gaseous MgClBr, name: bromochloromagnesium; ωB97M-V//ωB97X-D3(BJ); contribution of magnesium 3s atomic orbitals to the molecular orbital holding the excess electron in the relaxed anion: 62 %; contribution of bromine 4p atomic orbitals to the molecular orbital holding the excess electron in the relaxed anion: 8 %; contribution of chlorine 3p atomic orbitals to the molecular orbital holding the excess electron in the relaxed anion: 6 %; excess-electron orbital weight outside the occupied free-atom shells (relaxed anion): 21 %; RMS radius of the excess-electron orbital in the relaxed anion: 2.4 Å
gaseous MgCl(NH2), name: amidochloromagnesium; ωB97M-V//ωB97X-D3(BJ); contribution of magnesium 3s atomic orbitals to the molecular orbital holding the excess electron in the relaxed anion: 58 %; contribution of chlorine 3p atomic orbitals to the molecular orbital holding the excess electron in the relaxed anion: 5 %; excess-electron orbital weight outside the occupied free-atom shells (relaxed anion): 29 %; RMS radius of the excess-electron orbital in the relaxed anion: 2.5 Å
gaseous MgCp(SH), name: (cyclopentadienyl)(sulfanyl)magnesium; ωB97M-V//ωB97X-D3(BJ); contribution of magnesium 3s atomic orbitals to the molecular orbital holding the excess electron in the relaxed anion: 60 %; contribution of sulfur 3p atomic orbitals to the molecular orbital holding the excess electron in the relaxed anion: 9 %; excess-electron orbital weight outside the occupied free-atom shells (relaxed anion): 26 %; RMS radius of the excess-electron orbital in the relaxed anion: 2.8 Å
gaseous Mg(OAc)2, name: bis(acetato)magnesium; ωB97M-V//ωB97X-D3(BJ) (remark: the ion is at best metastable); contribution of magnesium 3s atomic orbitals to the molecular orbital holding the excess electron in the relaxed anion: 52 %; contribution of oxygen 2p atomic orbitals to the molecular orbital holding the excess electron in the relaxed anion: 5 %; excess-electron orbital weight outside the occupied free-atom shells (relaxed anion): 39 %; RMS radius of the excess-electron orbital in the relaxed anion: 2.8 Å
gaseous MgCl(OEt), name: chloro(ethoxo)magnesium; ωB97M-V//ωB97X-D3(BJ); contribution of magnesium 3s atomic orbitals to the molecular orbital holding the excess electron in the relaxed anion: 63 %; contribution of chlorine 3p atomic orbitals to the molecular orbital holding the excess electron in the relaxed anion: 6 %; excess-electron orbital weight outside the occupied free-atom shells (relaxed anion): 26 %; RMS radius of the excess-electron orbital in the relaxed anion: 2.3 Å
gaseous MgH(NHMe), name: hydrido(methylamido)magnesium; ωB97M-V//ωB97X-D3(BJ); contribution of magnesium 3s atomic orbitals to the molecular orbital holding the excess electron in the relaxed anion: 40 %; contribution of hydrogen 1s atomic orbitals to the molecular orbital holding the excess electron in the relaxed anion: 13 %; excess-electron orbital weight outside the occupied free-atom shells (relaxed anion): 43 %; RMS radius of the excess-electron orbital in the relaxed anion: 2.8 Å
gaseous Mg(NEt2)(OH), name: (diethylamido)(hydroxo)magnesium; ωB97M-V//ωB97X-D3(BJ); contribution of magnesium 3s atomic orbitals to the molecular orbital holding the excess electron in the relaxed anion: 53 %; excess-electron orbital weight outside the occupied free-atom shells (relaxed anion): 35 %; RMS radius of the excess-electron orbital in the relaxed anion: 2.7 Å
gaseous MgH(iPr), name: hydrido(isopropyl)magnesium; ωB97M-V//ωB97X-D3(BJ); contribution of magnesium 3s atomic orbitals to the molecular orbital holding the excess electron in the relaxed anion: 36 %; contribution of hydrogen 1s atomic orbitals to the molecular orbital holding the excess electron in the relaxed anion: 11 %; contribution of carbon 2p atomic orbitals to the molecular orbital holding the excess electron in the relaxed anion: 6 %; excess-electron orbital weight outside the occupied free-atom shells (relaxed anion): 45 %; RMS radius of the excess-electron orbital in the relaxed anion: 2.9 Å